- NiSi2 [Fm-3m, #225], cubic fluorite, shear plane (001), shear direction [110], all other σ_ij = 0: PBEsol (remark: not checked against measurements; in r2SCAN an instability sets in before the peak) engineering shear strain γ_m corresponding to the stress maximum 31.5 %
- CdSe [F-43m], in shear on (111) along [11-2], other stresses relaxed: PBEsol (remark: not checked against measurements; another distortion may set in much earlier) engineering shear strain γ_m corresponding to the stress maximum 43.8 %
- AuSn [P6_3/mmc, #194], NiAs structure, sheared on the (0001) plane in the [1-100] direction, all other stresses zero: PBEsol (remark: not checked against measurements) engineering shear strain γ_m corresponding to the stress maximum 14 %
- Os [P6_3/mmc, #194], fully relaxed (0001)[2-1-10] shear deformation: r2SCAN (remark: not checked against measurements; in r2SCAN an instability sets in before the peak) engineering shear strain γ_m corresponding to the stress maximum 15.6 %
- NbAl3 [I4/mmm, #139], D0₂₂, ideal shear in the (001)[110] system, relaxed (other stresses zero): PBEsol (remark: not checked against measurements; in r2SCAN an instability sets in before the peak) engineering shear strain γ_m corresponding to the stress maximum 24.5 %
- TiAl3 [I4/mmm], D022 structure, in shear on (001) along [110], other stresses relaxed: PBEsol (remark: not checked against measurements; in r2SCAN an instability sets in before the peak) engineering shear strain γ_m corresponding to the stress maximum 22.8 %
- Pd2Si [P-62m, #189], Fe2P structure, sheared on the (01-10) plane in the [0001] direction, all other stresses zero: r2SCAN (remark: not checked against measurements; in r2SCAN an instability sets in before the peak) engineering shear strain γ_m corresponding to the stress maximum 16.7 %